Calculated properties

Task: estimate the PBE0-D3(BJ)//ωB97X-D3(BJ) result for dissociative electron capture by La(NH₂) in the gas phase to form La⁻ and NH₂ (remark: not checked against measurements; an atom's spin-orbit lowering may be too small).
Answer: thermochemical threshold at 0 K 3.53 eV

Task: estimate the B2GP-PLYP-D3(BJ)//ωB97X-D3(BJ) result for the polar dissociation of an isolated Te(CF₃)₂ molecule to Te(CF₃)⁻ and CF₃⁺ by electron impact (remark: not checked against measurements).
Answer: thermochemical threshold at 0 K 8.57 eV

Task: estimate the PBE0-D3(BJ)//ωB97X-D3(BJ) result for the gas-phase dissociative ionization e⁻ + iPrOH → CH3CH(CH2)OH⁺ (rearranged) + H + 2 e⁻ (parent molecule: isopropanol).
Answer: thermochemical threshold at 0 K 9.92 eV

Q: What does PBE0-D3(BJ)//ωB97X-D3(BJ) give for electron-induced heterolytic cleavage of an isolated Si₂Cl₆ molecule into SiCl₃⁺ and SiCl₃⁻ ions (remark: not checked against measurements)?
A: The thermochemical threshold at 0 K is 8.34 eV.

Task: estimate the CCSD(T)//ωB97X-D3(BJ) result for the gas-phase dissociative ionization e⁻ + CF3C≡CH → CF3CC⁺ (rearranged) + H + 2 e⁻ (parent molecule: 3,3,3-trifluoropropyne).
Answer: thermochemical threshold at 0 K 15.90 eV

Q: What does r²SCAN-D4//ωB97X-D3(BJ) give for the gas-phase ion-pair formation e⁻ + HSCH2CH2SH → CH2SH⁺ + CH2SH⁻ + e⁻ (parent molecule: 1,2-ethanedithiol) (remark: not checked against measurements)?
A: The thermochemical threshold at 0 K is 10.22 eV.

Task: estimate the r²SCAN-D4//ωB97X-D3(BJ) result for dissociative electron capture by TiI to give Ti + I⁻ in the gas phase (remark: not checked against measurements; a ground state's spin is unsure).
Answer: thermochemical threshold at 0 K 0.74 eV

Q: What does B2GP-PLYP-D3(BJ)//ωB97X-D3(BJ) give for the gas-phase dissociative ionization e⁻ + ZnMe(dmp) → Zn(dmp)⁺ + CH3 + 2 e⁻ (dmp: 3-dimethylaminopropyl) (remark: not checked against measurements)?
A: The thermochemical threshold at 0 K is 8.70 eV.

Q: What does ωB97M-V//ωB97X-D3(BJ) give for the NCO⁻ + TeCl fragmentation channel in DEA to gaseous TeCl(NCO) (remark: not checked against measurements)?
A: The thermochemical threshold at 0 K is -1.06 eV.

Q: What does r²SCAN-D4//ωB97X-D3(BJ) give for the gas-phase dissociative ionization e⁻ + NHCl2 → NHCl + Cl⁺ + 2 e⁻ (remark: not checked against measurements)?
A: The thermochemical threshold at 0 K is 14.90 eV.

Task: estimate the ωB97M-V//ωB97X-D3(BJ) result for the gas-phase ion-pair formation e⁻ + GaMe2(OH) → GaMe2⁺ + OH⁻ + e⁻ (remark: not checked against measurements).
Answer: thermochemical threshold at 0 K 8.83 eV

Q: What does ωB97M-V//ωB97X-D3(BJ) give for dissociative ionization of gas-phase CF₂Cl₂ by electron impact to give CF₂Cl⁺ + Cl + 2e⁻?
A: The thermochemical threshold at 0 K is 11.89 eV.